Formula & Symmetry & System & Method & Remark & Result \\
\hline
an O vacancy near the interface of amorphous Al2O3 on ZnO(11-20) & - & 2.3 Å into the ZnO from interface 1, total charge 0, reaction: the O vacancy + H2 → 2 H on its cations & DFT (r2SCAN) & one path at one site in one model; not checked against measurements & reaction energy (final less initial state) -1.14 eV \\
In-Ga-Zn oxide (amorphous, 5:1:6 metal atomic ratio) & - & O atom (neighbours In at 2.06 Å (which has 5 O), In at 2.07 Å (6 O), In at 2.11 Å (6 O)), sample 6, generated by quenching, no defect introduced, smeared by 1 eV, energy axis anchored to the peak position measured for ZnO & r2SCAN with half a core hole & not checked against measurements; a learned potential made the glass & peak cross-section of the O K-edge absorption (1st of 3 peaks) 0.85 Mb; peak cross-section of the O K-edge absorption (2nd of 3 peaks) 0.82 Mb; peak cross-section of the O K-edge absorption (3rd of 3 peaks) 0.49 Mb \\
aqueous cleavage of the Si-O bond of Si(OH)3-OB(OH)3⁻ (a cluster model of borosilicate glass) by two HF & - & explicit solvation by 3 extra waters, 1 molar etchant in preassociated form, associative channel & ωB97M-V/SMD//B3LYP-D4 & this method missed its lab check & Gibbs energy of the reactant complex relative to the separated reactants (25 °C) -17.3 kJ/mol; Gibbs energy of the first transition state relative to the separated reactants (Si-F forms, 25 °C) 26.6 kJ/mol; Gibbs energy of the first intermediate relative to the separated reactants (adduct, 25 °C) 19.8 kJ/mol; Gibbs energy of the second transition state relative to the separated reactants (H transfer, 25 °C) 39.2 kJ/mol; Gibbs energy of the second intermediate relative to the separated reactants (adduct, 25 °C) -3.2 kJ/mol; Gibbs energy of the third transition state relative to the separated reactants (Si-O breaks, 25 °C) 7.8 kJ/mol \\
W at the coincidence interface of Ir(111) with bcc Ta(110) & - & one solute atom per 0.77 nm², matched at 6:5 surface cells, rotated by 19.5°, Ta strained by 0.8% and -1.3% & RPBE & the same calculation in r2SCAN missed its lab check; an idealized interface, with no sites tried inside the Ta; the conductor would break within itself first & Rice-Wang change in the work of separation per solute atom (negative if embrittling) (solute on the Ir fracture surface) -0.47 eV \\
monoclinic gallia & - & substitutional N impurity at the O site adjacent to a substitutional Mg impurity at the Ga site, charge 0, on the O site with 3 Ga at 1.84 to 1.94 Å and the Ga site with 6 O at 1.94 to 2.07 Å, atom: Ga with 3 O at 1.84 to 1.88 Å and 1 N at 1.93 Å, 1.9 Å from the defect & HSE06 ΔSCF on r2SCAN geometries & such values missed their lab check, which had only other elements & core-level Ga 2p binding-energy shift (relative to the same site in the perfect crystal) 0.00 eV; core-level Ga 2p binding-energy shift (relative to the mean over Ga's sites in the perfect crystal) 0.04 eV \\
reaction Si2H6* + Cl* → SiH3SiH2* + HCl* on Ru/Si-terminated CsCl-type RuSi(110) precovered with 7.2 Cl per nm² & - & lateral cell area: 0.97 nm² & rev-vdW-DF2 & this method missed its lab check on clean surfaces' barriers; an adsorbed state may be short-lived; the surface itself rearranges; an adsorbate has partly split; the barrier may be far too high, as the path may not begin at the reactant's lowest pose; the layer rearranges into a higher form than its reference, and a lower one may exist & reverse activation barrier from the separately adsorbed products 0.97 eV \\
the reaction AlH(CH3)2* → Al(CH3)2* + H* on Al/Ni-terminated NiAl(110) precovered with 1.2 iPr-dad per nm² & - & 1.64 nm² cell, iPr-dad: 1,4-diisopropyl-1,4-diazabutadiene & rev-vdW-DF2 & - & Al-H distance in the transition state (breaking bond) 2.46 Å; magnitude of the transition state's imaginary frequency (rigid slab) 329 cm-1; net Bader charge on the adsorbate in the transition state 0.08 e; zero-point correction to the forward barrier -0.05 eV \\
gaseous IrCp(CO)2 & - & name: dicarbonyl(cyclopentadienyl)iridium & binary-encounter-Bethe (BEB) theory on G0W0 levels//ωB97X-D3(BJ) & not checked against measurements & electron-impact ionization rate coefficient (Maxwellian electrons, kT = 2 eV) 1.1e-15 m³/s; electron-impact ionization rate coefficient (Maxwellian electrons, kT = 3 eV) 7e-15 m³/s; electron-impact ionization rate coefficient (Maxwellian electrons, kT = 5 eV) 3.7e-14 m³/s; electron-impact ionization rate coefficient (Maxwellian electrons, kT = 10 eV) 1.8e-13 m³/s \\
α-Al2O3 & R-3c & Ca on Al's site next to F on O's site, in its lowest form at each charge & DD-r2SCAN & the supercell may bias an open shell's anisotropy; not checked against measurements & lowest principal value of the elastic dipole (positive if it expands the crystal) (charge +1, Fermi level at the valence band top) 16.6 eV; middle principal value of the elastic dipole (positive if it expands the crystal) (charge +1, Fermi level at the valence band top) 21.6 eV; highest principal value of the elastic dipole (positive if it expands the crystal) (charge +1, Fermi level at the valence band top) 28.9 eV \\
the reaction CC(O)O* → CO2* + C* on Rh(100) & - & - & optB88-vdW//rev-vdW-DF2 & the same calculation in rev-vdW-DF2 missed its lab check & activation barrier from the adsorbed reactant 0.37 eV \\
m-hafnium dioxide & - & substitutional Y impurity at the Hf site adjacent to a substitutional W impurity at the Hf site, ground-state structure at each charge state q & hybrid DFT (HSE06) & the supercell may bias an open shell's anisotropy; not checked against measurements & slope of the formation energy with tensile biaxial strain in the (001) plane (charge -1, Fermi level at the valence band top) -110 meV/%; slope of the formation energy with tensile strain under uniaxial stress along [100] (charge -1, Fermi level at the valence band top) -70 meV/% \\
the gas-phase dissociation SeMe(OSiMe3)⁺ → Se(OSiMe3)⁺ + CH3 & - & - & ωB97M-V//ωB97X-D3(BJ) & not checked against measurements & dissociation energy at 0 K 2.91 eV \\
adjacent substitutional rhenium (on the molybdenum site) and oxygen (on the selenium site) in free-standing monolayer 2H-MoSe$_{2}$ & - & - & r2SCAN+rVV10 + spin-orbit coupling & such values missed their lab check & transition level above valence band (+1/0) 0.85 eV; transition level below conduction band (+1/0) 0.61 eV; transition level relative to the vacuum level (+1/0) -4.63 eV; transition level above valence band (0/-1) 1.67 eV; transition level below conduction band (0/-1) -0.21 eV; transition level relative to the vacuum level (0/-1) -3.81 eV \\
dissociation of SiBr$_{2}$Cl$_{2}$* into SiBr$_{2}$Cl* and Cl* on the Si-terminated HfSi(210) surface (lattice parameters b < c < a) & - & - & RPBE//rev-vdW-DF2 & not checked against measurements & reaction energy (each species adsorbed separately) -2.03 eV \\
amorphous Si$_{40}$O$_{70}$ (SiOₓ, x = 1.75) & - & one N2 molecule, at one cell's bottleneck, in a ring of 7 Si and 6 O atoms, centred 2.38 Å from the nearest atom of the undisturbed glass, closest contact N to O 2.63 Å & r2SCAN+rVV10 & not checked against measurements; the glass is a bond-switching model & barrier to permeation (highest point of the easiest path through the glass, relative to the free gas) 0.45 eV; barrier to diffusion (highest point of the easiest path through the glass, relative to the lowest site) 0.74 eV; zero-point correction to the barrier to permeation 0.05 eV \\
W(110)/m-HfO$_{2}$(010)/W(110) stack with 5.6 extra O atoms per nm² & - & Hf atom (bonded to 8 O at 2.01 to 2.36 Å; bonded to the added O; 3.1 Å into the monoclinic HfO2(010) from the electrode's outer plane) at interstitial O (1.3 Å outside the electrode's outer plane) in a stack & r2SCAN ΔSCF & atoms' shifts narrowly missed their lab check; one small model of the interface; a final state screened by an electron from the metal, up to 1 eV under the poorly screened one; the oxide's binding energies are probably too high & difference of the Hf 4f binding energy from that of gaseous HfF4 (the solid's counted from the Fermi level, and the gas's from the vacuum level) -8.36 eV \\